First-principles data

1. rhombohedral In1 O3 Sc1(11-20) surface [R3m, no. 160], film thickness 5.1 Å: DFT-HSE06 ionization energy 6.90 eV
2. rhombohedral Cd1 Pb2 Se4 Sn1(11-20) surface [R3m, no. 160], film thickness 4.2 Å: DFT-PBEsol ionization energy 4.95 eV
3. Hf2SnS5Se, neutral Hf vacancy (next to 6 S) in a sheet, 27-atom cell: HSEsol (remark: doubtful) ionization energy 6.79 eV
4. In2Ga2AlSb5 [I-4m2], (100) surface, 6.7 Å film: DFT-r2SCAN ionization energy 4.79 eV
5. monoclinic Bi1 Ga1 Sb2 Se6 [Cm, no. 8], 2D sheet, 2-layer: HSEsol+SOC (remark: doubtful) ionization energy 5.88 eV
6. trigonal La1 Li2 Na1 P2(11-20) surface [P-3m1, no. 164], film thickness 10.7 Å: HSE12 ionization energy 4.22 eV
7. β-TaNO(110) surface, film thickness 10.5 Å: DFT (LDA) ionization energy 5.52 eV
8. Sn2PtS5Se, neutral S vacancy (site 3 of 5) in a sheet, 27-atom cell: optB88-vdW (remark: doubtful) ionization energy 5.64 eV
9. tetragonal Ag1 Al2 Cu1 Te4(100) surface [I-42m, no. 121], film thickness 9.1 Å: DFT-PBEsol ionization energy 4.98 eV
10. VSi2O6 [C2/c], (001) surface, 5.0 Å film: DFT-HSE06 ionization energy 7.51 eV
11. B-tantala(001) surface, film thickness 13.4 Å: DFT-HSE06 ionization energy 9.55 eV
12. monoclinic Co1 I1 S1 [C2/m, no. 12], 2D sheet, 2-layer: r2SCAN+rVV10 ionization energy 5.25 eV
13. SiN2 [Pa-3], (110) surface, 4.7 Å film: DFT-r2SCAN ionization energy 5.31 eV
14. orthorhombic Br1 N3 Pb1(010) surface [Pnma, no. 62], film thickness 6.3 Å: DFT-r2SCAN ionization energy 6.08 eV
15. rhombohedral platinum diselenide (PtSe<sub>2</sub>) [R-3m, no. 166], 2D sheet, 2-layer: r2SCAN+rVV10 ionization energy 5.56 eV
16. Hf1 Pt1 Se6 Sn1, 2D sheet: HISS ionization energy 6.60 eV
17. orthorhombic yttrium orthoaluminate(001) surface, film thickness 10.3 Å: HSE12 ionization energy 7.34 eV
18. monoclinic Cs1 H2 N1(010) surface [P2<sub>1</sub>/m, no. 11], film thickness 10.4 Å: DFT-PBEsol ionization energy 2.97 eV
19. monoclinic Mo1 S2 Se2 W1 [C2/m, no. 12], 2D sheet, number of layers: 1: r2SCAN+D3(BJ) (remark: doubtful) ionization energy 5.39 eV
20. orthorhombic ordered W<sub>0.5</sub>Mo<sub>0.5</sub>Te<sub>2</sub> [Cmm2, no. 35], 2D sheet, 3-layer: DFT-HSE06 ionization energy 5.09 eV
21. tetragonal Bi1 Mg1 Rb1(100) surface [P4/nmm, no. 129], film thickness 9.9 Å: HISS ionization energy 3.62 eV
22. Cs2NiH4 [I4/mmm], (100) surface, 9.1 Å film: DFT (LDA) ionization energy 2.88 eV
23. monoclinic Pt2 Se3 Ta1 Te3(010) surface [Cm, no. 8], film thickness 7.7 Å: DFT-PBEsol ionization energy 5.02 eV
24. orthorhombic potassium hydrogen sulfide (KHS) [Cmcm, no. 63], (100)-oriented surface, film thickness 7.0 Å: DFT-r2SCAN ionization energy 4.62 eV